Computed values

crystal, space group, theory, states at the Fermi level [per eV per atom]
La5AsS5, "C2/m, monoclinic", r²SCAN+rVV10, 0.33
full-Heusler ScPd2Sn, -, DFT (r2SCAN), 0.42
silver copper manganese chloride AgCuMnCl6, "C2/c, monoclinic", r²SCAN+U, 0.11
BaHfPt, P4/nmm, DFT (r2SCAN), 1.00